Calculated properties

MnGa [P213] was studied in HSE (remark: doubtful), where its lowest optical phonon frequency at Γ (imaginary shown as negative) equals 20.96 cm-1. CsLiSe [P-6m2] was studied in PBEsol+D3(BJ) (remark: without LO-TO splitting), where its maximum zone-center phonon frequency (no LO-TO splitting) equals 391 cm-1. Within r²SCAN, Nb2MoRu4Ag [P4/mmm] is found to have an average volume per atom of 15.3 Å³ per atom. Cu2MnSiSe2Te2 [Fmm2] was studied in r²SCAN, where its total magnetic moment per atom equals 0.62 Bohr magnetons per atom.